DFT results

La8AsP3Sb4 [I4/mmm] by PBEsol => single-crystal elastic constant C44 23.43 GPa, Hill-averaged Poisson ratio 0.261, longitudinal acoustic velocity (polycrystalline average) 4.351 km/s, transverse sound velocity vt of the polycrystalline aggregate 2.476 km/s, Debye temperature (elastic) 262.3 K
C12H24N2Se2 [P-1] by rVV10 => compression modulus 12 GPa
Ba2CaTe3 [P-3m1, #164] by PBEsol => lowest Γ-point phonon frequency excluding acoustic modes (imaginary reported as negative) 56.90 1/cm, average high-frequency dielectric constant 6.577, orientationally averaged refractive index in the long-wavelength limit 2.565
Ti6Mo7 [R-3m, #166], with the lattice vectors of Ti6Cr7 by PBEsol => electronic DOS in a window of about ±0.4 eV centered on the Fermi energy 0.819 states/eV per atom
Mo3Se4Te2 [P3m1, #156], 3 GPa by HSE06+D3 => calculated electronic band gap 0.84 eV
cubic potassium cadmium trifluoride by DD-r2SCANH => calculated electronic band gap 8.10 eV
Na4UO5 [I4/m, #87], +2.25% uniaxial deformation along [001] by r2SCAN0 => calculated electronic band gap 5.06 eV
La8Y2Sb2SeS3 [C2/m, #12] by r²SCAN => Y-site bond length averaged over the 6 nearest neighbours 3.466 Å
Rb3MnO4 [I-42m] by HSE06 => magnetic moment 0.25 Bohr magnetons per atom
C14H4Se12 [P-1, #2] by r2SCAN+D3(BJ) => lattice parameter a 6.441 Å, lattice parameter b 6.585 Å, c-axis lattice parameter 12.87 Å, ρ 3.601 g/cc, average nearest-neighbor distance ⟨dNN⟩ 1.493 Å
plutonium diselenide [P4/nmm, #129] by HSE06 => magnetic moment 1.66 Bohr magnetons per atom
Mg2HgSnSe4 [Pmm2, #25] by PBEsol => Debye temperature (elastic) 253.4 K
AgIn3Sb2Te2 [P-4m2, #115] by PBEsol => Hill-averaged shear modulus GH 16.91 GPa, polycrystalline Young's modulus (Hill) 44.91 GPa, single-crystal elastic constant C11 70.43 GPa, single-crystal elastic constant C12 24.32 GPa, single-crystal elastic constant C13 36.16 GPa, single-crystal elastic constant C33 57.12 GPa
CsCuF4 [P4/mmm, #123] by r²SCAN => volume 15.7 A^3/atom
K3Ag2AuAs2 [P1, #1] by PBEsol => volume 26.8 A^3/atom
C2H7N3O2 [P-1, #2], +2.4% (010) biaxial strain by HSE06+D3 => longest C–neighbour distance in the first coordination sphere 1.096 Å, lattice strain Δd/d0 of the (010) planes -1.927 %